DFT results

[r²SCAN+rVV10 with HSE06 band edges] Zn(0001)/1L-GeS contact (remark: this method failed a lab check: a barrier's change between two contacts, against spectra): electron barrier = 0.946 eV, hole barrier = 1.453 eV
[r²SCAN+rVV10 with HSE06 band edges] Im-3m Ta(110) on I-42d CuGaS2(101) (remark: this method failed a lab check: a barrier's change between two metals on one substrate): electron barrier = 1.14 eV, hole barrier = 1.05 eV
[r²SCAN with HSE06 band edges] NbNi3 on Ge(001) (remark: this method failed its lab check): electron barrier = 0.51 eV, hole barrier = 0.14 eV
[r²SCAN with HSE06 band edges] MoSi2 on Si(111), with segregated Ag (remark: this method failed its lab check): electron barrier = 0.77 eV, hole barrier = 0.35 eV
[r²SCAN+rVV10 with HSE06 band edges] Fm-3m Pd(110) on Pna21 MgGeN2(010) (remark: this method failed a lab check: a barrier's change between two metals on one substrate): electron barrier = 2.11 eV, hole barrier = 2.06 eV
[r²SCAN+rVV10 with HSE06 band edges] P6_3/mmc Tl(0001) on Pnma LaGaO3(110) (remark: this method failed a lab check: a barrier's change between two metals on one substrate): electron barrier = 1.47 eV, hole barrier = 4.03 eV
[r²SCAN+rVV10 with HSE06 band edges] I4/mcm Hf2Si(211) on F-43m GaN(110) (remark: this method failed a lab check: a barrier's change between two metals on one substrate): electron barrier = 0.60 eV, hole barrier = 2.41 eV
[r²SCAN+rVV10 with HSE06 band edges] R-3m Sb(0001) on Cc Cu2GeS3(010) (remark: this method failed a lab check: a barrier's change between two metals on one substrate): electron barrier = 0.60 eV, hole barrier = 0.63 eV
[r2SCAN meta-GGA] interfacial carbon impurity on silicon lattice sites, CoSi2(001) on Si(001), sevenfold interface, 1.69×10¹⁴ cm⁻² (remark: another sort of site lies lower; an idealized interface; this method failed its lab check): electron barrier = 0.53 eV, hole barrier = 0.24 eV
[r²SCAN+rVV10 with HSE06 band edges] P-3m1 PdTe2(0001) on Cmc2_1 Cs2S3(110) (remark: this method failed a lab check: a barrier's change between two metals on one substrate): electron barrier = 1.92 eV, hole barrier = 0.49 eV
[r²SCAN+rVV10 with HSE06 band edges] Fm-3m PrH2(110) on P6_3/mmc AgAlO2(10-10) (remark: this method failed a lab check: a barrier's change between two metals on one substrate; 4f levels left out): electron barrier = 0.53 eV, hole barrier = 2.35 eV
[r²SCAN+rVV10 with HSE06 band edges] Au(111)/rutile-structured TiO2(101) interface: electron barrier = 0.72 eV [experiment: Au on TiO2: Schottky barrier for electrons 1 eV (film, approximate, air pressure lowered to 40 mbar, current-voltage)]
[r²SCAN+rVV10 with HSE06 band edges] Imm2 Cu2GeTe3(010) on P-43n Ag3PO4(110) (remark: this method failed a lab check: a barrier's change between two metals on one substrate): electron barrier = 0.72 eV, hole barrier = 1.04 eV
[r²SCAN with HSE06 band edges] OsB2 on 6H-SiC(0001) (remark: this method failed its lab check): electron barrier = 1.64 eV, hole barrier = 1.27 eV
[r²SCAN+rVV10 with HSE06 band edges] Pnma HfSi(110) on I-42m Cu2HgGeS4(110) (remark: this method failed a lab check: a barrier's change between two metals on one substrate): electron barrier = 0.52 eV, hole barrier = 0.56 eV
[r²SCAN+rVV10 with HSE06 band edges] monolayer MoSSe (S side down) on VS2 (remark: this method failed a lab check: a barrier's change between two contacts, against spectra): electron barrier = 1.108 eV, hole barrier = 0.839 eV